Within DFT-PBEsol, tetragonal SRO (SrRuO3) (#140) (biaxially strained by +1.5% in the (001) plane) is found to have an ε_⊥ (normal to the (001) plane) of -1.339 %.
ε-Ti2N (P42/mnm) (-2.4% biaxial strain in the (001) plane) was studied in DFT (r2SCAN), where its ε_⊥ (normal to the (001) plane) equals 1.262 %.
Within DFT (r2SCAN), tetragonal ThPt2Ge2 (#129) (biaxially strained by -1% in the (001) plane) is found to have an ε_⊥ (normal to the (001) plane) of 1.280 %.
tetragonal ditungsten boride (W2B) (#140) (biaxially strained by -2% in the (001) plane) was studied in DFT-PBE, where its ε_⊥ (normal to the (001) plane) equals 1.977 %.
tetragonal ordered SrHf0.5Ti0.5O3 (#87) (biaxially strained by +1.5% in the (001) plane) was studied in DFT-PBE, where its ε_⊥ (normal to the (001) plane) equals -0.876 %.
Within DFT-PBE, tetragonal LiCr2InF8 (#97) (biaxially strained by -1.2% in the (001) plane) is found to have an ε_⊥ (normal to the (001) plane) of 0.604 %.
tetragonal ordered In0.4Ga0.6Sb (#119) (biaxially strained by +0.8% in the (001) plane) was studied in DFT-PBEsol, where its ε_⊥ (normal to the (001) plane) equals -0.789 %.
Pb2FeNbO6 (P4/mmm) (+1.2% biaxial strain in the (001) plane) was studied in DFT-PBE (remark: not the ground state), where its ε_⊥ (normal to the (001) plane) equals -1.318 %.